Within r²SCAN with semicore states, a Zn atom (bonded to 4 O at 1.88 to 2.37 Å) in low-density a-InGaZnO4 (ρ = 5.24 g/cm³) (quenched sample no. 7, free of defects) (remark: such values missed their lab check; a learned potential made the glass) is found to have a ⁶⁷Zn quadrupole coupling constant (C_Q) of 51.6 MHz. A Zn atom (bonded to 4 O; 2.08 Å from the defect) at an O vacancy (charge +2; the missing O was bonded to 4 Zn; nearest metals Zn at 2.0 Å, Zn at 2.1 Å, Zn at 2.2 Å, Zn at 2.8 Å and Zn at 3.3 Å) in amorphous In-Ga-Zn-O (In:Ga:Zn = 1:1:4) was studied in HSE06 on r²SCAN geometries (remark: such values missed their lab check; a learned potential made the glass), where its ⁶⁷Zn quadrupole coupling constant (C_Q) equals 39.5 MHz.